Calculated properties

Calculations on S migration in bulk fcc Cu with r2SCAN (remark: this method missed its lab check) yield an Em(S_Cu–V_Cu) of 0.74 eV.